a single N-for-O substitution in a low-density model of amorphous InGaZnO4 at 4.75 g/cm³ (at an O site originally bonded to Zn at 1.95 Å, Zn at 2.00 Å, Zn at 2.05 Å, In at 2.06 Å) was studied in HSE06 (relaxed in HSE06) (remark: a learned potential made the glass; not checked against measurements, and a related check on crystals missed; one site in one model), where its charge-state transition level (+1/0) under the CBM equals 0.71 eV, its charge-state transition level (0/-1) under the CBM equals 0.87 eV, its charge-state transition level (+1/-1) referenced to the VBM equals 1.85 eV, its charge-state transition level (+1/0) referenced to the VBM equals 1.93 eV and its charge-state transition level (0/-1) referenced to the VBM equals 1.77 eV.
Within DFT (PBEsol), the band of the Hf-N stretch of N bonded to two C and Hf (mixed with the rock of CH3 bonded to N; one mode per cell) at the reacting site after the step O-Hf(C5H5)(NMe2)2* → O-HfH(C5H5)(NMe2)* + MeN=CH2 (earlier: HfCp(NMe2)3 binds at O-H and loses NMe2 as HNMe2) on hydroxylated α-cristobalite SiO2(101) (single silanols, 4.9 OH/nm²) (1.6 nm² cell) (remark: not checked against measurements; the product may have lower forms; rough, from few k-points) is found to have an IR band intensity per simulation cell (sum over both field directions parallel to the surface) of 10 km/mol.
Within r2SCAN+rVV10, H2O2/m-HfO2(-111), hydroxylated (terminal OH: 2.3 nm⁻², bridging OH: 2.3 nm⁻², H2O: 2.3 nm⁻²) (coverage 0.76 per nm², intact) (remark: not checked against measurements) is found to have an adsorption energy, defined as E(adsorbate/surface) − E(surface) − E(free adsorbate) of -1.44 eV.
Ti_W–V_S complex in free-standing monolayer 2H-WS2 was studied in rev-vdW-DF2 (remark: not checked against measurements), where its formation energy when neutral (from hcp Ti, bcc W and α-S) equals 2.48 eV.